formula  symmetry  system  method  remark  result
Mg2LaPd2  I4/mmm  Ce_La defect, 1 out of 5  GGA-PBEsol  -  substitution energy 0.7 eV
HfTa4Ir5  P4/mmm  -  r²SCAN  -  volume 16 Å³/atom
(11-20) HgGa4P4Se surface  R3m  5.8-Å-thick slab  HISS+SOC  -  ionization energy 6.2 eV
(100) LaZr2Ir2 surface  I4/mmm  6.8-Å-thick slab  optB88-vdW  -  density of states within about 0.2 eV of the Fermi level 1.204 states/eV per atom
Ir2ZnGa  P4/mmm  neutral Ir_Zn defect, simulation box of 32 atoms  r²SCAN  -  density of states within about 0.4 eV of the Fermi level 0.328 states/eV per atom
Li2Ti2Pt2AlGa  P4mm  -  HSE  doubtful: it includes the strain energy of another functional's geometry  energy of mixing from LiTiPtGa and LiTiPtAl in the P4/nmm structure 1.762 meV/atom
Fe6AlGe  P-6m2  -  PBEsol+DMFT  -  largest lasting moment of a d shell in the paramagnet 1.580 μB; largest instantaneous moment of a d shell 2.242 μB
(101) Sc4AgZn surface  P4/mmm  9.4-Å-thick slab  r2SCAN+SOC  -  work function 3.1 eV
Zr3NbCu2  P4/mmm  neutral Cu vacancy, 24-atom cell, from the pure elements  HSE  doubtful: it includes the strain energy of another functional's geometry  defect formation energy 1.3 eV
YSc6InN8  R3m  neutral Sc vacancy (site 5 of 6), 48-atom cell  HSE  doubtful: the moment doesn't fit the electron count, so bands are partly filled on this k-mesh  calculated widest gap near the Fermi level 0.737 eV; calculated gap between filled and empty levels 0.000 eV; net spin moment of the cell 2.5 μB; largest spin moment on one atom 0.526 μB
InGa2P3  C2  -  HISS+SOC  -  calculated smallest direct gap 2.510 eV
TaIrNi4  F-43m  -  HSE  -  density of states within about 0.4 eV of the Fermi level 0.632 states/eV per atom; shear modulus (Hill average) 123.3 GPa; Young's modulus (Hill average) 321.8 GPa; elastic constant C11 441.1 GPa; elastic constant C12 192.1 GPa; elastic constant C44 122.5 GPa
TaWReS6  Cm  sheet, 2 layers  vdW-DF2  -  cleavage energy 0.3 J/m2
NbFe2Te3  P2_1/m  isolated sheet, 2-layer-thick film  HSEsol  doubtful: this k-mesh is coarse for a metal  work function 4.6 eV
SbSeO  -  S_Sb defect in a sheet, 1 out of 10  mBEEF  doubtful  ionization energy 5.4 eV
ordered GaSe0.75S0.25  Cm  isolated sheet, 1 monolayer  PET-OMat-S+D3(BJ) (machine-learned potential)  -  cleavage energy 0.3 J/m2